Crystal, System, Method, Remark, "⟨φ⟩_2 − ⟨φ⟩_1 (layer averages of the electrostatic potential at the atoms, numbered from the lowest layer) [mV]", "⟨φ⟩_3 − ⟨φ⟩_2 (layer averages of the electrostatic potential at the atoms, numbered from the lowest layer) [mV]", "⟨φ⟩_4 − ⟨φ⟩_3 (layer averages of the electrostatic potential at the atoms, numbered from the lowest layer) [mV]", "⟨φ⟩_5 − ⟨φ⟩_4 (layer averages of the electrostatic potential at the atoms, numbered from the lowest layer) [mV]"
5-layer stack of BN in Ab Bc Ab Ca Ab stacking, "stacking order: bottom → top, anions: uppercase", rev-vdW-DF2 with spin-orbit coupling, not checked against measurements, 157.1, -134.1, -137.8, 102.9